First-principles data

lanthanum rhodium iron phosphide (La₂Rh₄FeP₃) (P4̄m2, no. 115) was studied in r2SCAN, where its density equals 8.198 g/cm³, its mean distance to the nearest neighbour equals 2.552 Å, its lattice constant a equals 4.135 Å, its lattice constant c equals 9.932 Å and its mean distance from the P site to its first shell of neighbours equals 2.437 Å.
Within PBEsol, Pt3SSe3Te2 (Cm) (+1% biaxial strain in the (001) plane) is found to have a volume of 21.1 Å³ per atom.
Within HISS, C₄H₄S₂ (P2₁, no. 4) is found to have a calculated band gap of 3.30 eV.
C1 Cu1 N1 O1 (Cm, no. 8) was studied in PBEsol, where its mean electron mass equals 1.43 electron masses.
Hf5Pd (Cmmm) (+0.5% uniaxial strain along [100]) was studied in PBEsol, where its calculated band gap equals 0.00 eV.
Within HSE06+D3(BJ), As3SeS2Cl3 (P1) (P1 order with 33% unlike pairs) is found to have a calculated band gap of 0.37 eV.
Al1 Sb1 Se1 Zn1 (R3m, no. 160) was studied in PET-OMat-S (machine-learned potential), where its bulk modulus equals 49 GPa.
Within MACE-MPA-0+D3(BJ) (machine-learned potential), In1 S3 Si1 (P3̄1m, no. 162) is found to have a bulk modulus of 33 GPa.
Within r²SCAN+D3(BJ), carbon dioxide-III (pressurized to 2 GPa) is found to have a mean electron mass of 0.74 electron masses.
scandium silver silicide (Sc₅Ag₄Si) (P4/mmm, no. 123) was studied in r²SCAN+SOC (remark: doubtful: the average over energy may be far from the value at the Fermi level itself, and can even change the other way), where its density of states within about 0.2 eV of the Fermi level equals 0.761 states/eV per atom.
Within OFR2, strontium platinum cobalt silicide (Sr₂PtCoSi₂) (P4̄m2, no. 115) is found to have a density of states within about 0.2 eV of the Fermi level of 0.469 states/eV per atom.
Within PET-OMat-S (machine-learned potential), magnesium beryllium lead phosphide (MgBePb₂P₄) (I4̄, no. 82) is found to have an elastic constant C44 of 39.00 GPa, a Poisson's ratio (Hill average) of 0.279, a longitudinal speed of sound in a polycrystal of 4.387 km/s, a transverse speed of sound in a polycrystal of 2.430 km/s and an elastic Debye temperature of 279.6 K.
Within SevenNet-0 (machine-learned potential), MnNi2 (P21/m) (+3% uniaxial strain along [100], other dimensions held) is found to have an energy relative to the unstrained cell of 5.824 meV/atom and a uniaxial stress, positive in tension of 5.291 GPa.
Within HSE06, CaZrN2 (Imma) (remark: doubtful: it includes the strain energy of another functional's geometry) is found to have an energy of formation of -1.45 eV per atom.
Ag1 K5 O2 Se1 (P4/mmm, no. 123) (-1% uniaxial deformation along [001]) was studied in HSE06+BSE, where its binding energy of the lowest direct exciton equals 1.328 eV.
Within PET-OMAD-S (machine-learned potential), the Nb-Ru compound Nb₂Ru (I4/mmm, no. 139) is found to have a lowest optical phonon at the zone centre (negative if imaginary) of 147.0 cm⁻¹.
silver silicide (Ag₅Si) (C2/m, no. 12) was studied in r2SCAN, where its energy of formation equals 0.13 eV per atom.
Within MS2, bismuth gallium chloride (BiGaCl₆) (R3̄, no. 148) is found to have a calculated band gap of 2.71 eV.
Al1 Ga1 S1 Se2 (Imm2, no. 44) was studied in PBEsol0 (remark: doubtful: it includes the strain energy of another functional's geometry), where its energy relative to the Pmm2 order equals 0.574 meV/atom.
zirconium titanium molybdenum oxide (ZrTiMoO₆) (Cm, no. 8) (using the HfZrMoO₆ cell parameters) was studied in rMS-RPBEl, where its net moment equals 0.22 μB per atom.
An atomically thin sheet of Ga1 In1 S1 Se1 (-0.75% equibiaxial in-plane strain) was studied in PBEsol, where its ionization potential equals 5.48 eV.
As1 Ba1 Hf1 O8 P1 (Cm, no. 8) (biaxially strained by +2.4% in the (100) plane) was studied in B3LYP, where its calculated smallest direct gap equals 6.604 eV.
Within MACE-MPA-0 (machine-learned potential), Ca4Ir2Pt2AlGa (C2) is found to have a bulk modulus of 81 GPa.
Within r2SCAN, rubidium niobium oxide (Rb₃NbO₈) (I4̄2m, no. 121) is found to have a volume of 16.7 Å³ per atom.
F1 I1 Na1 (I4/mmm, no. 139) was studied in r2SCAN, where its calculated band gap equals 0.46 eV.
C₆H₈N₂O₄S (P2₁/m, no. 11) was studied in r²SCAN+D4, where its energy of formation equals -0.51 eV per atom.
magnesium aluminum phosphide (Mg₃Al₂P₄) (C2/c, no. 15) (pressurized to 6 GPa) was studied in PBEsol, where its volume equals 17.9 Å³ per atom.
lithium aluminate (LiAlO₂) (I4̄2d, no. 122) was studied in r2SCAN, where its density equals 2.724 g/cm³, its mean distance to the nearest neighbour equals 1.821 Å, its lattice constant a equals 4.394 Å, its lattice constant c equals 8.326 Å and its mean distance from the Li site to its 4 nearest neighbours equals 1.986 Å. Experiment gives LiAlO2 (γ, P41212) a density of 2.55 g/cm³.
As2 Cd1 Co1 Mg1 O8 (P1, no. 1) was studied in PBEsol, where its volume equals 12.7 Å³ per atom.
Within PET-OMAD-S (machine-learned potential), As3 Ba6 P1 (Cm, no. 8) is found to have a volume of 36.0 Å³ per atom.
Within SevenNet-0 (machine-learned potential), uranium iron sulfide (UFeS₃) (Cmcm, no. 63) is found to have a volume of 16.5 Å³ per atom.
Within optB88-vdW, hafnium oxysulfide (HfOS) (P2₁3, no. 198) (uniaxially strained by +3% along [001], zero transverse strain) is found to have a calculated band gap of 2.74 eV.